First-principles data

Q: What does PBE+D3(BJ) give for WVSeSTe2 in #156 (1 + 1 superlattice)?
A: The volume is 20.8 Å³/atom.

Task: estimate the DFT (PBE) result for Ga3AlSb2As2 in #38 (1 + 1 superlattice) (remark: doubtful: it includes the strain energy of another functional's geometry).
Answer: formation energy -0.24 eV/atom

Task: estimate the DFT (PBEsol) result for AgAuPdSn in #31.
Answer: density of states within about 0.4 eV of the Fermi level 0.377 states/eV per atom

Q: What does DFT (PBEsol) give for Hf3O in P6322?
A: The density is 13.75 g/cm³, the mean distance to the nearest neighbour is 2.224 Å, the lattice constant a is 5.510 Å, the lattice constant c is 5.065 Å and the mean distance from Hf to its 2 nearest neighbours is 2.224 Å.

Task: estimate the PBEsol+D3 result for an isolated sheet of BiSbSe3.
Answer: formation energy -0.27 eV/atom

Q: What does r2SCAN meta-GGA give for an isolated sheet of dithallium oxide?
A: The electron affinity is 3.75 eV.

Task: estimate the HSEsol result for an isolated sheet of GeSb2STe3 (remark: doubtful).
Answer: electron affinity 4.31 eV

Task: estimate the PW91 result for anti-Ruddlesden–Popper Ca4As2O.
Answer: hole mass (harmonic mean over directions) 0.336 m_e